Compound & Symmetry & Case & Functional & Remark & Specific surface energy [J/m^2] \\
\hline
Y3AlSe2 & Immm & (001) surface, 12.7 Å film & HSE12s & doubtful: it includes the strain energy of another functional's geometry & 1.0 \\
Ag2CuAl4 & Imm2 & (010) surface, 9.6 Å film & GGA-PBEsol & - & 1.2 \\